Rh5Pt intermetallic (P4/mmm); PET-OMAD-S (machine-learned potential); lowest Γ-point phonon frequency excluding acoustic modes (imaginary reported as negative) 90.68 cm⁻¹
InPO4 (C2221); PBEsol (remark: without LO-TO splitting); highest Γ-point phonon frequency 1105 cm⁻¹